DFT results

(NO)(IF5)(NO3) [P-1]
functional: r²SCAN+rVV10
electron mass (along a): 1.9 m_e